Calculated properties

HSE06 ΔSCF on r2SCAN geometries run on non-crystalline In–Ga–Zn oxide with [In]:[Ga]:[Zn] = 2:1:1, O atom (of a hydroxyl; neighbours In at 2.20 Å (which has 5 O), In at 2.27 Å (6 O), In at 2.42 Å (6 O); H at 0.970 Å; 0.97 Å from the defect) at interstitial H (charge +1; as a hydroxyl; nearest metals In at 2.6 Å, In at 2.7 Å, In at 2.7 Å, Zn at 2.8 Å and Ga at 3.2 Å) (remark: a learned potential made the glass; without the cell's charged background, about 0.2 eV higher per unit of positive charge) finished: core-level O 1s binding-energy shift (relative to its element's mean in the defect-free film) = 2.27 eV
LAK ΔSCF on r2SCAN geometries run on non-crystalline In–Ga–Zn oxide with [In]:[Ga]:[Zn] = 1:3:2, O atom (neighbours Ga at 1.83 Å (which has 4 O), Zn at 1.92 Å (4 O), Zn at 1.92 Å (4 O); 3.5 Å from the defect) at an O vacancy (charge 0; the missing O was bonded to 2 In and 1 Ga; nearest metals Ga at 1.6 Å, In at 1.7 Å, In at 2.2 Å, Zn at 2.7 Å and Ga at 2.7 Å) (remark: not checked against measurements; a learned potential made the glass) finished: core-level O 1s binding-energy shift (relative to its element's mean in the defect-free film) = -0.34 eV
r2SCAN ΔSCF on r2SCAN+rVV10 geometries run on (111)-oriented TiN with O on every N site of the next growth layer and H attached to one of every three such O atoms, O atom (bonded to H, and to Ti of the surface) of intact adsorbed OH, coverage 1.08 per nm² (remark: not checked against measurements; an idealized termination; at best metastable, as a reacted form is lower; a bond of the surface opens) finished: core-level O 1s binding-energy shift (relative to O bonded to 2 H in gaseous H2O, after adding the adsorbate-free surface's work function) = -3.98 eV, initial-state part of the O 1s shift (relative to O bonded to 2 H in gaseous H2O, after adding the adsorbate-free surface's work function) = 0.25 eV, final-state (screening) part of the O 1s shift (relative to O bonded to 2 H in gaseous H2O, after adding the adsorbate-free surface's work function) = -4.23 eV
r2SCAN ΔSCF run on non-crystalline InGaZnO4 formed by cooling at 3 kelvin per picosecond, O atom (neighbours Zn at 1.99 Å (which has 4 O), Zn at 2.00 Å (4 O), Ga at 2.06 Å (5 O), In at 2.25 Å (5 O); 2.3 Å from the defect) at an O vacancy (charge +2; the missing O was bonded to 1 In, 1 Ga and 2 Zn; nearest metals Zn at 1.8 Å, Zn at 1.8 Å, Ga at 2.7 Å, In at 3.0 Å and Zn at 3.0 Å) (remark: not checked against measurements; a learned potential made the glass; includes a lasting rearrangement of the glass; without the cell's charged background, about 0.2 eV higher per unit of positive charge) finished: core-level O 1s binding-energy shift (relative to its element's mean in the defect-free film) = 0.44 eV
r2SCAN ΔSCF run on amorphous In-Ga-Zn oxide (In:Ga:Zn = 3:1:1), O atom (neighbours Ga at 1.90 Å (which has 4 O), Zn at 1.96 Å (3 O), Zn at 2.11 Å (5 O), In at 2.14 Å (5 O); 2.59 Å from the defect) at an O vacancy holding one H (charge +1; as H on metal; the missing O was bonded to 2 In and 2 Zn; nearest metals Zn at 2.0 Å, In at 2.1 Å, In at 2.4 Å, Zn at 2.6 Å and Zn at 3.1 Å) (remark: not checked against measurements; a learned potential made the glass; without the cell's charged background, about 0.2 eV higher per unit of positive charge) finished: core-level O 1s binding-energy shift (relative to its element's mean in the defect-free film) = 1.09 eV
HSE06 ΔSCF on r2SCAN+rVV10 geometries run on amorphous SiO2 with 4.1 Si-CH3 groups/nm², O atom (in C7H6O; bonded to C, and to Si of the surface) of reacted benzaldehyde (turned into C8H9O (with CH3 from the slab, on Si)), coverage 0.69 per nm² (remark: not checked against measurements; one small patch, and a learned potential made the glass; other products may be lower) finished: core-level O 1s binding-energy shift (relative to O bonded to C in gaseous benzaldehyde) = -0.61 eV
r2SCAN ΔSCF on r2SCAN+rVV10 geometries run on hydroxylated (-111) surface of monoclinic HfO2 with 2.3 terminal and 2.3 bridging OH groups per nm², O atom (in C8H8O2Ru; bonded to C, and to Hf of the surface) of the adsorbed product of the step Ru(chd)(CO)3 → Ru(chd)(CO)2* + CO (chd = 1,3-cyclohexadiene), coverage 0.76 per nm² (remark: not checked against measurements; the product may have lower forms) finished: core-level O 1s binding-energy shift (relative to O bonded to C in gaseous Ru(chd)(CO)3) = -1.18 eV, initial-state part of the O 1s shift (relative to O bonded to C in gaseous Ru(chd)(CO)3) = 0.02 eV, final-state (screening) part of the O 1s shift (relative to O bonded to C in gaseous Ru(chd)(CO)3) = -1.20 eV
RPBE ΔSCF on r2SCAN+rVV10 geometries run on Ru(0001) with one fcc-bound H atom per top-layer Ru atom, O atom (bonded to Ru, and to Ru of the surface; one of 2 alike) of intact adsorbed RuO4, coverage 0.99 per nm² (remark: not checked against measurements; at best metastable, as a reacted form is lower) finished: core-level O 1s binding-energy shift (relative to O bonded to Ru in gaseous RuO4, after adding the adsorbate-free surface's work function) = -4.81 eV
HSE06 ΔSCF on r2SCAN geometries run on amorphous In-Ga mixed oxide with a molar In-to-Ga ratio of 1:1, O atom (of those within 4 Å) whose 1s level changes most at interstitial H (charge -1) (remark: not checked against measurements; a learned potential made the glass; without the cell's charged background, about 0.2 eV higher per unit of positive charge; some sites include a lasting rearrangement of the glass; most sites probably have a lower form) finished: core-level O 1s binding-energy shift (relative to its element's mean in the defect-free film, mean over 16 sites) = -0.20 eV, core-level O 1s binding-energy shift (relative to its element's mean in the defect-free film, lowest of 16 sites) = -0.80 eV, core-level O 1s binding-energy shift (relative to its element's mean in the defect-free film, highest of 16 sites) = 0.59 eV, core-level O 1s binding-energy shift (relative to its element's mean in the defect-free film, mean over the 5 sites where it's bonded to 2 In and 1 Ga) = -0.43 eV, core-level O 1s binding-energy shift (relative to its element's mean in the defect-free film, mean over the 6 sites where it's bonded to 1 In and 2 Ga) = -0.02 eV
LAK ΔSCF on r2SCAN geometries run on amorphous In2O3 (a-In2O3), O atom (of a hydroxyl; neighbours In at 2.16 Å (which has 5 O), In at 2.43 Å (6 O), In at 2.44 Å (6 O); H at 0.978 Å; 0.98 Å from the defect) at interstitial H (charge -1; as a hydroxyl; nearest metals In at 2.7 Å, In at 2.7 Å, In at 2.8 Å, In at 3.0 Å and In at 3.1 Å) (remark: a learned potential made the glass; it may ionize in a larger cell; metals trap two of the electrons, and in HSE06 such forms are almost never as stable as charge +1; without the cell's charged background, about 0.2 eV higher per unit of positive charge) finished: core-level O 1s binding-energy shift (relative to its element's mean in the defect-free film) = 1.15 eV
HSE06 ΔSCF on r2SCAN geometries run on amorphous In-Ga-Zn oxide (In:Ga:Zn = 2:1:2), O atom (of those within 4 Å) whose 1s level changes most at an O vacancy holding one H (charge +1) (remark: not checked against measurements; a learned potential made the glass; without the cell's charged background, about 0.2 eV higher per unit of positive charge; some sites include a lasting rearrangement of the glass) finished: core-level O 1s binding-energy shift (relative to its element's mean in the defect-free film, mean over 12 sites) = 0.15 eV, core-level O 1s binding-energy shift (relative to its element's mean in the defect-free film, lowest of 12 sites) = -0.49 eV, core-level O 1s binding-energy shift (relative to its element's mean in the defect-free film, highest of 12 sites) = 0.90 eV
LAK ΔSCF on r2SCAN geometries run on amorphous In-Ga-Zn oxide (In:Ga:Zn = 1:2:1), O atom (neighbours Ga at 1.84 Å (which has 5 O), Ga at 1.89 Å (5 O), In at 2.13 Å (6 O); 2.68 Å from the defect) at an O vacancy holding two H (charge 0; as two H on metals; the missing O was bonded to 1 Ga and 3 Zn; nearest metals Zn at 1.7 Å, Zn at 1.9 Å, Zn at 1.9 Å, Ga at 2.4 Å and In at 3.5 Å) (remark: not checked against measurements; a learned potential made the glass; includes a lasting rearrangement of the glass) finished: core-level O 1s binding-energy shift (relative to its element's mean in the defect-free film) = -0.79 eV
PBEsol ΔSCF on HSE06 geometries run on SiO2 on (110)-oriented Si, O atom (bonded to 1 H at 1.00 Å and 2 Si at 1.74 Å; bonded to the added H; 2.6 Å into the amorphous SiO2 from the interface) at interstitial H (charge +1; 3.0 Å into the amorphous SiO2 from the interface) in a stack (remark: atoms' shifts narrowly missed their lab check; one small model of the interface) finished: core-level O 1s binding-energy shift (relative to the same atom without the defect) = 3.37 eV, initial-state part of the O 1s shift (relative to the same atom without the defect) = 3.25 eV, final-state (screening) part of the O 1s shift (relative to the same atom without the defect) = 0.12 eV
PBEsol ΔSCF on r2SCAN+rVV10 geometries run on H-covered Si(100)-p(2×1) with all dimers doubly occupied (one H per dimer Si), O atom (in C6H15O3Si; bonded to C and Si; one of 3 alike) of the adsorbed product of the step Si-H* + Si(OEt)4 → Si-Si(OEt)3* + EtOH, coverage 0.85 per nm² (remark: not checked against measurements; the product may have lower forms) finished: core-level O 1s binding-energy shift (relative to O bonded to C and Si in gaseous Si(OEt)4) = -1.04 eV
PBEsol ΔSCF on HSE06 geometries run on amorphous HfO2 film on amorphous InGaZnO4, O atom (bonded to 1 O at 1.48 Å and 3 Hf at 2.18 to 2.66 Å; 5.3 Å from the defect's centre; 4.0 Å into the amorphous HfO2 from the interface) at an O vacancy with added 2 F (charge +2; 0.9 Å into the amorphous HfO2 from the interface) in a stack (remark: atoms' shifts narrowly missed their lab check; one small model of the interface; includes a wider rearrangement of the stack; atoms move off their sites; a final state kept from drawing electrons into an empty level) finished: core-level O 1s binding-energy shift (relative to the same atom without the defect) = 2.76 eV, initial-state part of the O 1s shift (relative to the same atom without the defect) = 2.66 eV, final-state (screening) part of the O 1s shift (relative to the same atom without the defect) = 0.10 eV
r2SCAN ΔSCF run on non-crystalline In–Ga–Zn oxide with [In]:[Ga]:[Zn] = 10:1:1, O atom (neighbours In at 2.11 Å (which has 5 O), In at 2.15 Å (5 O), In at 2.18 Å (6 O), In at 2.35 Å (6 O)), defect-free, quenched sample 4 (remark: not checked against measurements; a learned potential made the glass) finished: core-level O 1s binding-energy shift (relative to its element's mean in the defect-free film) = -0.38 eV
r2SCAN ΔSCF run on amorphous In-Ga-Zn oxide (In:Ga:Zn = 1:1:2), O atom (neighbours Zn at 1.88 Å (which has 3 O), Zn at 1.93 Å (5 O), Zn at 1.94 Å (4 O); 3.32 Å from the defect) at an O vacancy (charge 0; the missing O was bonded to 2 In and 2 Zn; nearest metals Zn at 1.7 Å, In at 2.0 Å, In at 2.1 Å, Zn at 2.4 Å and In at 3.2 Å) (remark: not checked against measurements; a learned potential made the glass) finished: core-level O 1s binding-energy shift (relative to its element's mean in the defect-free film) = -1.13 eV
PBEsol ΔSCF on HSE06 geometries run on SiO2/GaN(1-100) interface, O atom (bonded to 2 Si at 1.61 Å with an angle of 119°; 1.6 Å into the amorphous SiO2 from the interface) in a stack (remark: atoms' shifts narrowly missed their lab check; one small model of the interface) finished: core-level O 1s binding-energy shift (relative to the mean line inside the amorphous SiO2) = -0.13 eV, initial-state part of the O 1s shift (relative to the mean line inside the amorphous SiO2) = 0.28 eV, final-state (screening) part of the O 1s shift (relative to the mean line inside the amorphous SiO2) = -0.41 eV
LAK ΔSCF on r2SCAN geometries run on amorphous In-Ga-Zn oxide (In:Ga:Zn = 1:1:4), O atom (neighbours Ga at 1.85 Å (which has 4 O), Ga at 1.88 Å (3 O), Zn at 2.01 Å (5 O); 2.78 Å from the defect) at an O vacancy (charge 0; the missing O was bonded to 1 In, 1 Ga and 1 Zn; nearest metals Ga at 1.4 Å, In at 1.8 Å, Zn at 2.5 Å, In at 3.5 Å and In at 3.5 Å) (remark: not checked against measurements; a learned potential made the glass) finished: core-level O 1s binding-energy shift (relative to its element's mean in the defect-free film) = -0.25 eV
LAK ΔSCF on r2SCAN geometries run on non-crystalline In–Ga–Zn oxide with [In]:[Ga]:[Zn] = 3:1:2, O atom (neighbours Ga at 1.86 Å (which has 5 O), Zn at 1.94 Å (4 O), Ga at 2.00 Å (5 O), Zn at 2.08 Å (4 O)), defect-free, quenched sample 2 (remark: not checked against measurements; a learned potential made the glass) finished: core-level O 1s binding-energy shift (relative to its element's mean in the defect-free film) = 0.64 eV
r2SCAN ΔSCF on HSE06+D3(BJ) geometries run on a-HfO2/ML-WSe2, O atom (bonded to 3 Hf at 2.03 to 2.26 Å; 4.9 Å into the amorphous HfO2 from the interface) in a stack (remark: atoms' shifts narrowly missed their lab check; one small model of the interface) finished: core-level O 1s binding-energy shift (relative to the mean line inside the amorphous HfO2) = -0.27 eV
PBEsol ΔSCF on r2SCAN+rVV10 geometries run on pristine copper (111) substrate, O atom (in C5MoO5; bonded to C; one of 5 alike) of the adsorbed product of the step Mo(CO)6 → Mo(CO)5* + CO*, coverage 1.14 per nm² (remark: not checked against measurements; the product may have lower forms) finished: core-level O 1s binding-energy shift (relative to O bonded to C in gaseous hexacarbonylmolybdenum, after adding the adsorbate-free surface's work function) = -2.50 eV
PBEsol ΔSCF on r2SCAN+rVV10 geometries run on pristine tungsten (110) substrate, O atom (bonded to C, and to 2 W of the surface) of intact adsorbed HCOOH, coverage 0.88 per nm² (remark: not checked against measurements) finished: core-level O 1s binding-energy shift (relative to O bonded to C in gaseous HCOOH, after adding the adsorbate-free surface's work function) = -2.21 eV
PBEsol ΔSCF on r2SCAN geometries run on 4H-carborundum, Si_C-O_i associate, 4H polytype, charge +2, on the C site with 4 Si at 1.88 to 1.90 Å, atom: O with 3 Si at 1.71 to 1.73 Å, part of the defect (remark: such values missed their lab check) finished: core-level O 1s binding-energy shift (relative to O on C's site at charge +2) = -0.71 eV